cyclo[CH(SiI)CHCHCHCH] adsorbed on Si-terminated IrSi(011) (axes b < a < c) was studied in rev-vdW-DF2, where its net adsorbate charge (Bader partitioning of the electron density) equals 0.00 e, its Δφ on adsorption at 1.57 nm² per adsorbate equals -0.58 eV and its upper end of the adsorbate's harmonic vibrational spectrum equals 3093 1/cm. the TiN/AlN/TiN stack in short circuit ((0001)-oriented wurtzite film, Ti-terminated (111) electrodes) (10 cation monolayers, single-domain state, abrupt contacts to rs-TiN strained onto the film) was studied in LDA on r2SCAN+rVV10 geometries (remark: not checked against measurements; sensitive to spin), where its out-of-plane electric field Ez inside the film (negative if antiparallel to P) equals 1.3 MV/cm. Within r2SCAN, an O atom (bonded to 4 Hf at 2.06 to 2.38 Å; 4.5 Å into the monoclinic HfO2(010) from the electrode's outer plane) in a stack of monoclinic HfO2(010) sandwiched between TiN(001) electrodes with an excess of 7.5 O atoms/nm² (remark: one small model of the interface) is found to have an O Bader charge (ground state) of -1.38 e and an occupancy gain of the atom carrying the core hole (states within about ±1 eV of EF) of 0.00. A Zn atom (bonded to 4 O; 2.52 Å from the defect) at interstitial H (charge -1; as H on metal; nearest metals Zn at 1.7 Å, Zn at 1.7 Å, Zn at 2.4 Å, Zn at 2.5 Å and Zn at 3.0 Å) in InGaZnO4 quenched into the amorphous state at 270 K ps⁻¹ was studied in r2SCAN (remark: not checked against measurements; a learned potential made the glass; usually not the lowest form at this charge; without the cell's charged background, about 0.2 eV higher per unit of positive charge; with the core hole its sign may differ), where its Zn 1s binding energy shift without final-state effects, relative to the Zn average in the defect-free film equals 0.20 eV and its Zn 1s binding energy shift in the initial-state approximation, relative to the same atom without the defect equals -0.13 eV. Within harmonic transition-state theory on r2SCAN+rVV10//rev-vdW-DF2, the decomposition of adsorbed Al(CH3CH(CH2)CH3)3F to adsorbed Al(CH3CH(CH2)CH3)2F and adsorbed CH3CH(CH2)CH3 on RuAl(100) with Al termination (remark: the same calculation in rev-vdW-DF2 missed its lab check on barriers; only an estimate, as no saddle converged) is found to have a 200 °C forward rate constant, log10(k/s⁻¹) of 1.5, a 300 °C forward rate constant, log10(k/s⁻¹) of 3.5, a 400 °C forward rate constant, log10(k/s⁻¹) of 4.9 and a log₁₀(k_−1/s⁻¹), reverse step, per site with θ = 1 for each reacting adsorbate, T = 300 °C of 1.2. A Ga atom (neighbours O at 1.84, 1.98, 1.98 and 2.01 Å; H at 1.60 Å; nearest metal Ga at 2.92 Å; 1.6 Å from the defect) at an O vacancy holding two H (charge 0; as two H on metals; the missing O was bonded to 3 Ga; nearest metals Ga at 1.6 Å, Ga at 1.8 Å, Ga at 2.7 Å, Ga at 2.8 Å and Ga at 3.4 Å) in a-Ga2O3 was studied in LAK on r2SCAN geometries (remark: such values missed their lab check; a learned potential made the glass), where its ⁷¹Ga quadrupole coupling C_Q (eQV_zz/h) equals 4.7 MHz and its quadrupolar asymmetry equals 0.71. Within r2SCAN+rVV10//rev-vdW-DF2, the reaction Mo((CH3)3CN)2* → Mo(CH3C(CH2)(CH3)N)((CH3)3CN)* + H* on Si-terminated Mo3Si(110) (remark: this method puts whole depositions too far uphill) is found to have a reaction energy with each species adsorbed separately of 0.48 eV. The reaction HfCp(NMe2)3 → Hf(C5H5)(NMe2)2* + NMe2* (HfCp(NMe2)3 = (cyclopentadienyl)tris(dimethylamido)hafnium) at a full inhibitor layer of butanethiol (bound by BuSH → C4H9S* + ½ H2; 5.7 per nm²), less one molecule per cell, on bare ruthenium(0001) (lateral cell area: 1.57 nm²) was studied in r2SCAN+rVV10 (remark: not checked against measurements; from a constrained structure, not a true saddle), where its TS energy relative to separated reactants equals 4.63 eV, its activation energy from the adsorbed state equals 5.38 eV and its ΔETS, inhibited minus uninhibited surface, each at its best site equals 7.12 eV. Within HSE06, a Hg atom occupying a Hf lattice site (Hg_{Hf}) in baddeleyite-type hafnium oxide (total spin moment of 0 μB in the 0 charge state and 1 μB in the -1 charge state) is found to have a mass-weighted lattice relaxation ΔQ between the 0 and -1 charge states of 6.10 amu^½ Å and a maximum ionic displacement between the 0 and -1 charge states of 0.89 Å. a 2-atom Cu cluster adsorbed on H-passivated Si(100)-2×1, one H bonded to every dimer atom (adsorption only, no surface reaction) was studied in HSE06+D3(BJ)//r2SCAN+rVV10 (remark: the same calculation in r2SCAN+rVV10 missed its lab check; an atom lies within the surface), where its energy of the heaped or upright form less the flat-lying form equals 0.26 eV. the Al(CH3CH(CH2)CH3)3Cl adsorbate on the (110) face of RhAl terminated by aluminum and rhodium was studied in RPBE//rev-vdW-DF2 (remark: the same calculation in rev-vdW-DF2 missed its lab check), where its E_form using solid Al and CH4, HCl and H2 gases as references equals 9.39 eV. Within ωB97X-D3(BJ), gaseous Ni(dmap)2⁺ (doublet, cation of: bis(1-dimethylamino-2-propoxo)nickel) is found to have a center-to-ligand Ni-O separation of 1.744 Å, a center-to-ligand Ni-N separation of 1.938 Å, a θ(N–Ni–N) of 179 °, a smallest N–Ni–O bond angle of 89 °, a largest N–Ni–O bond angle of 91 ° and a θ(O–Ni–O) of 173 °. Within harmonic transition-state theory on RPBE//rev-vdW-DF2, CHC(O)CH2O(ads) → CH2C(CH)O(ads) + O(ads) on the Cu(111) surface is found to have a 200 °C forward rate constant, log10(k/s⁻¹) of 2.2, a 300 °C forward rate constant, log10(k/s⁻¹) of 4.2, a 400 °C forward rate constant, log10(k/s⁻¹) of 5.6 and a log₁₀(k_−1/s⁻¹), reverse step, per site with θ = 1 for each reacting adsorbate, T = 300 °C of 8.8. Within r2SCAN, GaN (P63mc) with Si on 1.39% of the Ga sites (6.1×10²⁰ cm⁻³) (periodic array of neutral dopants, at the undoped r2SCAN lattice, no spin-orbit coupling) (remark: the same calculation in HSE06 missed its lab check) is found to have a theoretical band gap change of the undoped host at the same electron concentration in a jellium background of -0.012 eV, a shift of the absorption edge to higher energy in the dopant-free host with the same number of extra electrons in jellium of 1.079 eV, an optical mass of the pristine host at the same free-electron density with compensating jellium of 0.370 mₑ and an unscreened plasma energy ħω_p of the undoped host at the same electron density in jellium of 1.51 eV. Within PBEsol, the jump of one solute Ti atom into a neighboring Al vacancy in Al (Fm-3m) (2.83 Å jump with fractional vector 0, 0.5, 0.5) (remark: not checked against measurements) is found to have a saddle-point energy relative to the initial state of 1.23 eV. Within PW6B95-D3(BJ)//ωB97X-D3(BJ) (ωB97X-V for some structures), the product-side complex on the gas-phase ligand-exchange pathway from WCl5 + AlH3 to WHCl4 + AlH2Cl (multiplicity = 2) (remark: not checked against measurements; strong spin-orbit coupling is left out) is found to have an enthalpy at 298 K with respect to the infinitely separated reactants of -229.1 kJ/mol. Within PBEsol ΔSCF on r2SCAN+rVV10 geometries, a Cl atom (bonded to Hf; accepting an H bond from O; Cl-Hf 2.37 Å; one of 2 alike) of intact adsorbed HfCl4 on OH-terminated α-cristobalite SiO2(101) bearing 4.9 single Si–OH groups per square nanometer (surface coverage 0.61 nm⁻²) (remark: its lab check passed, but had no case like this) is found to have a Cl 2p3/2 binding energy (referenced to the vacuum level of the adsorbate-free surface, calibrated to one measured line) of 204.84 eV. ZrO2 (Pca2₁) doped with Si at 6.25% of the cation sublattice ((001) layer strained biaxially by -3%, random alloy modelled by a single Zr30Si2O64 SQS, no domain walls, long axis as 1 and polarization direction as 3, fluorite taken as the nonpolar reference) was studied in r2SCAN+rVV10 (remark: not checked against measurements), where its elastic constant C44 equals 87 GPa, its elastic constant C55 equals 97 GPa and its elastic constant C66 equals 133 GPa. Within LDA, polar orthorhombic (Pca21) HfO2 with uncompensated vacancies on 3.12% of the O sites ((111) film at -2% biaxial strain, Hf32O62 cell, single domain, axis 1 the long one and 3 along the polarization as counted from fluorite) (remark: not checked against measurements) is found to have an effective piezoelectric coefficient d33,f of a clamped film along the film normal of -2.23 pm/V. Within r2SCAN+rVV10, one N2 molecule in amorphous Si-O-C network in which 9% of the atoms are C and none are H (model stoichiometry Si42C10O64) (TS geometry at one supercell's bottleneck, ringed by 7 Si and 7 O atoms and centred 2.31 Å from the nearest atom of the empty host, with a closest N–O contact of 2.52 Å) (remark: the glass is a bond-switching model; for the intact gas, which may also react with the glass) is found to have a total Bader charge of the molecule of -0.02 e, a molecular bond distance d_mol of 1.112 Å, a maximum host-atom displacement of 0.25 Å and a strain energy of the glass network of 0.27 eV. the gas-phase reaction Ga(CH2tBu)Cl2 → GaCl2 + CH2tBu was studied in a collision-limit estimate on CCSD(T)//PBE0-D3(BJ) (remark: not checked against measurements), where its common logarithm of an upper bound on the high-pressure-limit rate constant in s⁻¹ at 200 °C equals -14.7, its common logarithm of an upper bound on the high-pressure-limit rate constant in s⁻¹ at 300 °C equals -8.6 and its common logarithm of an upper bound on the high-pressure-limit rate constant in s⁻¹ at 400 °C equals -4.3. Within r2SCAN, polar orthorhombic (Pca21) HfO2 with Mg on 9.38% of the cation sites and compensating vacancies on 4.69% of the O sites (stress-free, one quasi-random Hf29Mg3O61 cell, single domain, axis 1 the long one and 3 along the polarization as counted from fluorite) (remark: not checked against measurements; uncertain, as one strain is very soft; functionals disagree widely) is found to have a d33 of -1.5 pm/V. a Si dangling bond (backed by two C and one N) near the interface of nitrided SiO2 on 4H-SiC(11-20) (0.6 Å into the 4H-SiC from interface 1, total charge 0, reaction: Si• + H2O → Si-OH + H) was studied in r2SCAN (remark: one path at one site in one model; an end point may not be fully relaxed; more than one step, with one saddle converged; the path dips below its end; only H's modes are counted; not checked against measurements), where its zero-point energy of the transition state minus that of the reactant state, with hydrogen equals -0.195 eV, its ΔE_ZPE‡ (forward, D) equals -0.138 eV, its zero-point contribution to the barrier of the back reaction with hydrogen equals 0.017 eV, its zero-point energy correction to the reverse barrier for deuterium equals 0.012 eV, its reaction-energy shift from zero-point motion for ¹H equals -0.211 eV and its ΔZPE of reaction for D equals -0.150 eV. Within transition-state theory with Eckart tunneling on ωB97M-V//ωB97X-D3(BJ), the bimolecular oxidative-addition reaction between Pt(CH2CHCH2)2(g) and Si2H6(g) producing Pt(CH2CHCH2)2(SiH3)2(g) (remark: this method missed its lab check on rates; may be far slower at low pressure) is found to have a log10 of the bimolecular rate constant in cm³/(molecule·s) at 100 °C (high-pressure limit) of -21.0, a log10 of the bimolecular rate constant in cm³/(molecule·s) at 200 °C (high-pressure limit) of -19.7, a log10 of the bimolecular rate constant in cm³/(molecule·s) at 300 °C (high-pressure limit) of -18.8 and a log10 of the bimolecular rate constant in cm³/(molecule·s) at 400 °C (high-pressure limit) of -18.1. Within ωB97M-V/SMD//B3LYP-D4, the Si(NH2)F2-N(SiH3)2 + HF reaction in water (Si–N bond breaking, silicon nitride cluster model) (3 additional explicit H₂O, etchant at 1 mol L⁻¹, associative reaction path) (remark: this method missed its lab check) is found to have an electronic energy of the third intermediate (an adduct) with respect to the isolated reactants of -138.7 kJ/mol, an Eel(TS4, Si–N cleavage) − Eel(separated reactants) of -117.4 kJ/mol and a ΔEel(separated reactants → product complex) of -135.9 kJ/mol. An O atom (bonded to 3 In; 3.02 Å from the defect) at an O vacancy holding two H (charge 0; as two H on metals; the missing O was bonded to 1 In, 1 Ga and 1 Zn; nearest metals Zn at 1.9 Å, Ga at 1.9 Å, In at 2.3 Å, Zn at 3.4 Å and Zn at 3.5 Å) in amorphous In-Ga-Zn oxide (In:Ga:Zn = 5:1:6) was studied in HSE06 on r2SCAN geometries (remark: such values missed their lab check; a learned potential made the glass), where its ¹⁷O QCC (C_Q) equals 3.66 MHz. An O atom (bonded to 1 Si at 1.66 Å and 1 P at 1.66 Å with an angle of 148°; bonded to the added P; 0.1 Å into the Si from the Si/SiO2 interface at the channel's upper face) at a Si dangling bond (backed by two Si and one O) with P in place of the Si (charge 0; 0.5 Å into the Si from the Si/SiO2 interface at the channel's upper face) in a stack of HfO2-on-SiO2 dielectric stack on the (001) surface of silicon was studied in HSE06 ΔSCF (remark: atoms' shifts narrowly missed their lab check; one small model of the interface), where its O 1s core-level shift relative to the same atom in the defect-free structure equals 0.11 eV. initially bare bixbyite In2O3(111), after adsorbing 10.1 HBr per nm² (1.78 nm² cell) was studied in HSE06//r2SCAN+rVV10 (remark: a rebuilt layer, which a real surface needn't reach), where its highest occupied state of the slab's upper half relative to the vacuum level equals -7.89 eV and its E_CBM − E_vac for the slab's top half equals -4.87 eV. Within PBEsol, MgZn2-type Na2K (r2SCAN-optimized geometry) (remark: a lower, magnetic state may exist) is found to have a (ρ₀λ)_a, constant mean free path of 23.3 ×10⁻¹⁶ Ω m², a ρλ along the c axis at constant λ of 22.4 ×10⁻¹⁶ Ω m² and a product of bulk resistivity and electron mean free path ρ0λ (constant λ, conductivity averaged over directions) of 23.0 ×10⁻¹⁶ Ω m². the gas-phase reaction SiCl4(PH3) → SiCl4 + PH3 was studied in ωB97M-V//PBE0-D3(BJ) (remark: not checked against measurements; a ligand is only loosely held), where its bond strength as the dissociation enthalpy at T = 298 K equals 3.1 kJ/mol, its reaction Gibbs free energy at 298 K and 1 bar equals -21 kJ/mol, its reaction Gibbs free energy at 500 K and 1 bar equals -42 kJ/mol and its reaction Gibbs free energy at 700 K and 1 bar equals -63 kJ/mol. the reaction ScCp2* + AlH(CH3)2Cl* → Sc(CH3)Cp2* + AlH(CH3)Cl* on Al/Sc-terminated Al3Sc(111) was studied in harmonic transition-state theory on optB88-vdW//rev-vdW-DF2 (remark: the same calculation in rev-vdW-DF2 missed its lab check on barriers; only an estimate, as no saddle converged), where its log10 of the forward rate constant in s⁻¹ at 200 °C, per site at unit coverages equals 0.5, its log10 of the forward rate constant in s⁻¹ at 300 °C, per site at unit coverages equals 2.5, its log10 of the forward rate constant in s⁻¹ at 400 °C, per site at unit coverages equals 3.9 and its log₁₀(k_−1/s⁻¹), reverse step, per site with θ = 1 for each reacting adsorbate, T = 300 °C equals 5.8. the splitting of an adsorbed H2 molecule into 2 H adatoms on Pt(111) was studied in harmonic transition-state theory on RPBE//rev-vdW-DF2 (remark: the path may rise further; probably too high; it probably has a faster way to split; only an estimate, as no saddle converged), where its 200 °C forward rate constant, log10(k/s⁻¹) equals 10.9, its 300 °C forward rate constant, log10(k/s⁻¹) equals 11.1, its 400 °C forward rate constant, log10(k/s⁻¹) equals 11.2, its log₁₀(k_−1/s⁻¹), reverse step, per site with θ = 1 for each reacting adsorbate, T = 300 °C equals 7.9 and its log10 of the probability of reaction per surface impingement from the gas at 300 °C equals -1.4.